F₂Ga₂MoO₈W (P4̄m2, no. 115), uniaxial [100] strain of -1.6% by DSH -> theoretical lowest direct band-gap energy E_dir 6.853 eV
sodium lithium silver iodide (NaLi₂AgI₄) (I4̄2m, no. 121) by PBEsol -> theoretical lowest direct band-gap energy E_dir 3.067 eV